orthorhombic (Pca2_1) Hf0.5Zr0.5O2(001) ferroelectric capacitor with W(110) electrodes at zero bias, 8 cation planes thick, ordered alloy, bcc W strained to fit the film, abrupt single-domain model, polarization counted from cubic fluorite, with Hf in place of all the outermost cations at its top interface, at the top electrode by PBEsol with a finer k-mesh on r2SCAN+rVV10 geometries (remark: the same calculation in r2SCAN+rVV10 missed its lab check; includes any change in the interface's bonding) -> switching-induced shift of the electron injection barrier (P away from minus toward the electrode) -0.45 eV
short-circuited WSi2(001)/HfO2(001)/WSi2(001) capacitor with a ferroelectric Pca2_1 film and Si-terminated electrodes, 8 cation planes thick, tetragonal WSi2 strained to fit the film, abrupt single-domain model, polarization counted from cubic fluorite by PBEsol on r2SCAN+rVV10 geometries (remark: the same calculation in r2SCAN+rVV10 missed its lab check; includes any change in the interface's bonding) -> switching-induced shift of the electron injection barrier (P away from minus toward the electrode) -0.92 eV
wurtzite-phase Al0.67Sc0.33N(0001) layer between two molybdenum (110) contacts held at the same potential, 8 cation planes thick, ordered alloy with zigzag chains of the rarer cation, bcc Mo strained to fit the film, abrupt single-domain model, with Ru in place of the metal of the electrode's first plane at its top interface, at the top electrode by r2SCAN+rVV10 (remark: this method missed its lab check; an electrode reconstructed; includes any change in the interface's bonding) -> switching-induced shift of the electron injection barrier (P away from minus toward the electrode) 0.29 eV, effective electrode screening length (λ_eff) 0.012 angstrom
orthorhombic (Pca2_1) Hf0.5Zr0.5O2(001) ferroelectric capacitor with Mo(110) electrodes at zero bias, 8 cation planes thick, ordered alloy, bcc Mo strained to fit the film, abrupt single-domain model, polarization counted from cubic fluorite, with Nb in place of the metal of the electrode's first plane at its top interface, at the bottom electrode by r2SCAN+rVV10 (remark: this method missed its lab check; includes any change in the interface's bonding) -> switching-induced shift of the electron injection barrier (P away from minus toward the electrode) -0.07 eV, effective electrode screening length (λ_eff) -0.006 angstrom